Calculated properties

compound	symmetry	system	theory	remark	result
tolbachite (cupric chloride)	C2/m, monoclinic	-	PBE+D2	-	computed energy band gap 0.00 eV
ZrTaMn	Imma, orthorhombic	ε_biax = -2% in the (010) plane	GGA-PBE	-	length of lattice vector a 5.135 Å; cell length b 5.668 Å; unit-cell parameter c 7.005 Å; mass density 10.66 g/cm³; average distance from each atom to its closest neighbor 2.674 Å; minimum distance from Mn to its nearest neighbors 2.568 Å
AsNbO4	P-1, triclinic	-	GGA-PBEsol	-	elastic-constant Debye temperature TD 389.8 K
Hf4SSe7	P3m1	+2% biaxial strain in the (0001) plane, other dimensions held	optB88-vdW	-	average in-plane normal stress (+ tensile, − compressive) 2.687 GPa
TiVO4	P-42_1m, tetragonal	-3% strain along the [001] axis, no transverse cell relaxation	PET-OMat-S (machine-learned potential)	-	energy relative to the unstrained structure 11.89 meV per atom; σ_uniaxial (tensile > 0) -12.49 GPa
SnReS2Se2	P3m1	+0.5% biaxial strain in the (0001) plane	r²SCAN	-	N(E) within ~0.2 eV of EF 0.365 states/eV per atom
Y3Mn13C2	P6/mmm	-	GGA-PBE	-	length of lattice vector a 5.148 Å; unit-cell parameter c 10.55 Å
FePb2TaSe6	Fm-3m, cubic	-	r²SCAN	-	computed energy band gap 0.00 eV
Ti2NbVO8	Pmmm, orthorhombic	-	GGA-PBE	-	net magnetization 0.14 Bohr magnetons per atom
zirconium germanate (ZrGeO4)	P2_1, monoclinic	-	LDA	-	mass density 6.093 g/cm³; average distance from each atom to its closest neighbor 1.894 Å; length of lattice vector a 4.934 Å; cell length b 4.810 Å; unit-cell parameter c 5.246 Å; lattice angle β of the conventional cell 94.06 degrees
NiSe	-	sheet, +1% biaxial strain in its plane	LDA	-	work function φ 4.84 eV
CoNiCu2	R-3m, rhombohedral	-	MACE-MPA-0 (machine-learned potential)	-	formation energy from the elements 0.07 eV per atom
TaNb2CN2	P3m1	+0.5% biaxial strain in the (0001) plane	GGA-PBEsol	-	N(E) within ~0.2 eV of EF 0.402 states/eV per atom; energy relative to the unstrained structure 1.162 meV per atom; average in-plane normal stress (+ tensile, − compressive) 3.642 GPa
Nb4AsP3	Cc	Cc order with 50% unlike pairs	HSEsol	-	computed energy band gap 0.00 eV
ordered Na0.5Li0.5CuO2	P-1, triclinic	ε_biax = +1.5% in the (010) plane	MACE-MPA-0 (machine-learned potential)	-	energy relative to the unstrained structure 1.748 meV per atom; average in-plane normal stress (+ tensile, − compressive) 1.621 GPa
yttrium monophosphide (YP)	F-43m, cubic	-	GGA-PBE	-	K0 56 GPa
SmFe4Ga8	I4/mmm, tetragonal	-	GGA-PBE	-	mean atomic volume 15.0 Å^3/atom
ordered InP0.5Sb0.5	R3m, rhombohedral	-0.75% [0001] uniaxial strain	r²SCAN	-	mean atomic volume 30.2 Å^3/atom
MoReTe4	P-6m2, hexagonal	at 4 gigapascals	LDA	-	mean atomic volume 22.2 Å^3/atom
brownmillerite-type Sr2In2O5	-	+1.6% strain along the [100] axis, no transverse cell relaxation	r²SCAN	-	average distance from each atom to its closest neighbor 2.177 Å; minimum distance from Sr to its nearest neighbors 2.506 Å; distance from strontium to the furthest atom in its first coordination sphere 2.823 Å
calcium magnesium metasilicate diopside	-	+1.5% [010] uniaxial strain	rigid-ion Morse (force field)	-	energy relative to the unstrained structure 1.017 meV per atom; σ_uniaxial (tensile > 0) 1.909 GPa
CsGaF4	I-4m2, tetragonal	-	GGA-PBE	-	elastic stiffness constant C13 7.13 GPa; elastic stiffness constant C33 16.08 GPa; elastic stiffness constant C44 3.12 GPa; Poisson's ratio (Voigt–Reuss–Hill average) 0.344; aggregate compressional wave velocity VP 2.230 km s⁻¹; shear sound speed (polycrystalline) 1.088 km s⁻¹
CaHf2O5	Cmcm	-0.75% biaxial strain in the (001) plane	r²SCAN	-	computed energy band gap 5.44 eV
manganese(II) sulfide (MnS)	Cmc2_1, orthorhombic	+4.5% shear, axes [100] and [010]	MACE-MPA-0 (machine-learned potential)	doubtful	energy relative to the unstrained structure 1.191 meV per atom; shear stress τ 0.373 GPa